First-principles data

crystal	case	theory	remark	result
a-InGaZnO$_{4}$ (cooling rate 3 K/ps)	Ga atom (bonded to 4 O at 1.83 to 1.88 Å) (the higher in coupling of 2 such), defect-free, melt-quenched sample 7	r²SCAN with semicore states	such values missed their lab check; a learned potential made the glass	⁷¹Ga C_Q 20.0 MHz
amorphous Ga2O3	Ga atom (with a share of the trapped electrons; neighbours O at 1.88, 1.94, 2.04 and 2.07 Å; nearest metal Ga at 2.60 Å; 1.63 Å from the defect) at an O vacancy (charge 0; the missing O was bonded to 3 Ga; nearest metals Ga at 1.4 Å, Ga at 1.6 Å, Ga at 2.1 Å, Ga at 3.0 Å and Ga at 3.4 Å)	r²SCAN	such values missed their lab check; a learned potential made the glass	⁷¹Ga C_Q -21.1 MHz; EFG asymmetry parameter η 0.15